Calculated properties

| compound | symmetry | system | functional | remark | result |
|---|---|---|---|---|---|
| ZnSeF | C2 | biaxial ε_∥ = +2.4%, (001) plane | optB86b-vdW | - | computed lowest direct bandgap 1.794 eV |
| GaFe2Ti | Fm-3m | - | RPA@PBEsol | doubtful: it includes the strain energy of another functional's geometry | heat of formation -0.34 eV per atom |
| YSc2Ga2N5 | I4/mmm | - | r2SCAN | - | volume 11.5 Å³ per atom |
| Al2RbCsS4 | C2 | [010] axis strained uniaxially by -1% | MS0 | - | volume 30.5 Å³ per atom |
| Al2Sn2Se3S | Fmm2 | -3% uniaxial strain along [010] | r2SCAN | - | lowest optical-branch frequency at the BZ center (negative for an imaginary mode) 48.90 cm⁻¹ |
| SnRhBaGe2 | I4mm | - | HSE06 | - | heat of formation -0.62 eV per atom |
| In2PSb | C2/m | - | GAM | - | volume 26.6 Å³ per atom |
| AlGaTaTi | Pmmm | - | HISS | - | computed bandgap energy 0.00 eV |